Calculated properties

compound	system	functional	remark	result
the reaction SiHF2* → SiHF* + F* on Si/Ti-terminated C54-TiSi2(131) (axes a < b < c)	-	RPBE//rev-vdW-DF2	-	activation energy from the adsorbed reactant 0.14 eV
reaction Ni(Cp)* → Ni(cyclo[CCHCHCHCH])* + H* on Ni-terminated δ-Ni2Si(100) (axes b < a < c)	-	RPBE//rev-vdW-DF2	-	activation energy from the adsorbed reactant 0.96 eV
the reaction Ir(acac)(CO)2* → Ir(CO)2* + acac* on Ir(111)	acac: acetylacetonate	rev-vdW-DF2	this method missed its lab check; a much lower path may exist; DFT didn't follow the whole path	activation energy from the adsorbed reactant 1.16 eV; apparent activation energy relative to the gas-phase reactant -1.83 eV
the reaction CHNH* → CNH* + H* on Si-terminated NiSi2(111)	-	rev-vdW-DF2	this method missed its lab check	activation energy from the adsorbed reactant 1.09 eV
reaction Ta((CH3)3CN)(CH3NCH2)(N(CH3)2)2* → Ta((CH3)3CN)(N(CH3)2)2* + CH3NCH2* on Al-terminated Al3Ta(110)	-	RPBE//rev-vdW-DF2	the saddle has no imaginary mode on a rigid slab	activation energy from the adsorbed reactant 0.90 eV
Mo(NH)F* → Mo(HF)N* on the Mo/N-terminated β-Mo₂N(001) surface	-	rev-vdW-DF2	this method missed its lab check; the barrier may be far too high, as the path may not begin at the reactant's lowest pose	activation energy from the adsorbed reactant 2.39 eV
dissociation of adsorbed HCO into CO* and H* on Si-terminated Mo₃Si(110)	-	RPBE//rev-vdW-DF2	the saddle is mainly another motion than the bond's breaking	activation energy from the adsorbed reactant 0.28 eV
CH₃CH₂CH₃* dissociation to CH₃CH₂CH₂* + H* at the (110) surface of molybdenum	-	rev-vdW-DF2	this method missed its lab check	activation energy from the adsorbed reactant 0.72 eV; apparent activation energy relative to the gas-phase reactant 0.35 eV
SiI₃N(CH₃)₂* → N(CH₃)₂* + SiI₃* step on the Si-terminated ZrSi₂(021) slab (bulk axes ordered c < a < b)	-	RPBE//rev-vdW-DF2	the path may rise further; only an estimate, as no saddle converged; the reactant is unbound in this method, so this means little; the top lies below the separated reactants or products	activation energy from the adsorbed reactant -0.20 eV
splitting of CNC(CH₂)NC* into co-products CNCNC* and CH₂* on the (111) face of nickel	-	r2SCAN+rVV10//rev-vdW-DF2	the same calculation in rev-vdW-DF2 missed its lab check	activation energy from the adsorbed reactant 1.80 eV
BH₂* dissociation to BH* + H* at the (10-15) surface of ruthenium	-	RPBE//rev-vdW-DF2	-	activation energy from the adsorbed reactant 0.14 eV
CHCHCHC* → CHCHCH* + C* step on the tetragonal WSi₂(112) surface with Si termination	-	RPBE//rev-vdW-DF2	the surface itself rearranges; the barrier may be too low, as DFT didn't follow the whole path; a much lower path may exist	activation energy from the adsorbed reactant 1.59 eV
the reaction PH2* → PH* + H* on Si-terminated CoSi2(111)	-	r2SCAN+rVV10//rev-vdW-DF2	the same calculation in rev-vdW-DF2 missed its lab check; the barrier may be too low, as DFT didn't follow the whole path	activation energy from the adsorbed reactant 0.56 eV
reaction AlH(Me-amd)* → Al(Me-amd)* + H* on Al/Ni-terminated NiAl(110)	Me-amd: N,N'-dimethylacetamidinate	RPBE//rev-vdW-DF2	-	activation energy from the adsorbed reactant 0.13 eV
reaction Al(N(CH3)2)(CH3)* → Al(N(CH3)2)* + CH3* on W(110)	-	RPBE//rev-vdW-DF2	-	activation energy from the adsorbed reactant 0.89 eV
surface dissociation step TiNBr₃* + * → TiNBr₂* + Br* on N/Ti-terminated TiN(100)	-	RPBE//rev-vdW-DF2	-	activation energy from the adsorbed reactant 0.42 eV
reaction Sc(cyclo[C(CH2)CHCHCHCH])(MeCp)* → Sc(MeCp)* + cyclo[C(CH2)CHCHCHCH]* on Al/Sc-terminated Al3Sc(111)	-	optB88-vdW//rev-vdW-DF2	the same calculation in rev-vdW-DF2 missed its lab check; DFT didn't follow the whole path	activation energy from the adsorbed reactant 0.70 eV
the reaction CH3CO* → CH3C* + O* on Ni/Si-terminated NiSi(111)	-	optB88-vdW//rev-vdW-DF2	the same calculation in rev-vdW-DF2 missed its lab check	activation energy from the adsorbed reactant 0.57 eV
reaction SiH₂OH* → SiH₂* + OH* on Ru/Si-terminated CsCl-type RuSi(110)	-	r2SCAN+rVV10//rev-vdW-DF2	the same calculation in rev-vdW-DF2 missed its lab check; the saddle is mainly another motion than the bond's breaking	activation energy from the adsorbed reactant 1.49 eV
the reaction CH3NH2* → CH3NH* + H* on Si-terminated NbSi2(10-12)	-	optB88-vdW//rev-vdW-DF2	the same calculation in rev-vdW-DF2 missed its lab check; the surface itself rearranges	activation energy from the adsorbed reactant 1.02 eV
the reaction Al(CH3CH(CH3)O)Cl* → Al(CH3CH(CH3)O)* + Cl* on Al-terminated Al3Ti(110)	-	optB88-vdW//rev-vdW-DF2	the same calculation in rev-vdW-DF2 missed its lab check; the top lies below the separated reactants or products	activation energy from the adsorbed reactant 0.91 eV
reaction Al(Me-amd)I2* → Al(Me-amd)I* + I* on Al-terminated θ-CuAl2(001)	Me-amd: N,N'-dimethylacetamidinate	RPBE//rev-vdW-DF2	-	activation energy from the adsorbed reactant 0.04 eV; apparent activation energy relative to the gas-phase reactant -0.02 eV
reaction Co(CO)* → Co* + CO* on Co/Si-terminated CoSi(100) precovered with 9.4 SiCl per nm²	slab cell with a surface area of 1.17 nm²	optB88-vdW//rev-vdW-DF2	the same calculation in rev-vdW-DF2 missed its lab check on clean surfaces' barriers; the layer rearranges into a higher form than its reference, and a lower one may exist; the barrier may be too high, as the path starts above the reactants' lowest state	activation energy from the adsorbed reactant 1.61 eV; Ea of the reverse step, with the products adsorbed apart as the reference 1.27 eV
elementary step Al(N(CH₃)₂)Cl* → N(CH₃)₂* + AlCl* over IrAl(110) (Al/Ir-terminated)	-	optB88-vdW//rev-vdW-DF2	the same calculation in rev-vdW-DF2 missed its lab check	activation energy from the adsorbed reactant 0.91 eV